First-principles data

Cs2TaNiSe4 in C2/c, no. 15 was studied in HSE06 hybrid DFT, where its computed least direct gap equals 2.44 eV and its computed band gap with spin-orbit coupling equals 2.43 eV.